First-principles data

[r2SCAN] BaRhGa2 [No. 59]: L* value = 76, a* value = 1, CIE 1976 b* coordinate = -4, C*_ab = 4
[r2SCAN] LaSc2Co [No. 123]: L* value = 80, a* value = -1, CIE 1976 b* coordinate = 0.00, C*_ab = 2
[r2SCAN] Au5Zn [No. 12]: L* value = 87, a* value = 10, CIE 1976 b* coordinate = 24, C*_ab = 26
[r2SCAN] Fe2NiCuN [No. 123]: L* value = 73, a* value = -2, CIE 1976 b* coordinate = 4, C*_ab = 5
[r2SCAN] ScPtZnAl [No. 216]: L* value = 75, a* value = 4, CIE 1976 b* coordinate = 11, C*_ab = 12
[r2SCAN] SrCaRh2N2 [No. 115]: L* value = 72, a* value = 8, CIE 1976 b* coordinate = -2, C*_ab = 8
[r2SCAN] NaEuCoH6 [F-43m]: L* value = 39, a* value = 1, CIE 1976 b* coordinate = -9, C*_ab = 9
[r2SCAN] Y2Ir3PtAl4 [No. 115]: L* value = 77, a* value = 3, CIE 1976 b* coordinate = -4, C*_ab = 5
[r2SCAN] Cu2Si2As3P [No. 5]: L* value = 50, a* value = 6, CIE 1976 b* coordinate = -21, C*_ab = 22
[r2SCAN] Sc2RuPdGa4 [No. 38]: L* value = 75, a* value = 4, CIE 1976 b* coordinate = -3, C*_ab = 5
[r2SCAN] Sr2Ag3Ga [Pmm2]: L* value = 82, a* value = -2, CIE 1976 b* coordinate = -2, C*_ab = 3
[r2SCAN] Ca3NiPd [No. 11]: L* value = 79, a* value = 2, CIE 1976 b* coordinate = 9, C*_ab = 9
[r2SCAN] La3Al4Ge6 [No. 164]: L* value = 73, a* value = -1, CIE 1976 b* coordinate = -2, C*_ab = 2
[r2SCAN] Ca2Rh5B2Bi [P4/mbm]: L* value = 76, a* value = 1, CIE 1976 b* coordinate = 7, C*_ab = 7
[r2SCAN] SrIrPdGaSn [No. 129]: L* value = 80, a* value = 0.00, CIE 1976 b* coordinate = 9, C*_ab = 9
[r2SCAN] LaAu2Ge [No. 194]: L* value = 75, a* value = 0.00, CIE 1976 b* coordinate = 1, C*_ab = 1
[r2SCAN] Ti6MnSe2 [No. 189]: L* value = 79, a* value = 3, CIE 1976 b* coordinate = 5, C*_ab = 6
[r2SCAN] La2NiAl7 [No. 109]: L* value = 80, a* value = 2, CIE 1976 b* coordinate = 0.00, C*_ab = 2
[r2SCAN] EuPt2H6 [P4/mmm]: L* value = 93, a* value = -5, CIE 1976 b* coordinate = 19, C*_ab = 19
[r2SCAN] VMo [No. 65]: L* value = 81, a* value = -2, CIE 1976 b* coordinate = 4, C*_ab = 4
[r2SCAN] TaPt6Al [No. 123]: L* value = 81, a* value = 0.00, CIE 1976 b* coordinate = -3, C*_ab = 3
[r2SCAN] LaAgAl3 [No. 119]: L* value = 80, a* value = 1, CIE 1976 b* coordinate = -4, C*_ab = 4
[r2SCAN] LaPtAlSi2 [No. 107]: L* value = 79, a* value = 0.00, CIE 1976 b* coordinate = 4, C*_ab = 4
[r2SCAN] ZrTi3As4 [No. 156]: L* value = 73, a* value = 2, CIE 1976 b* coordinate = 3, C*_ab = 4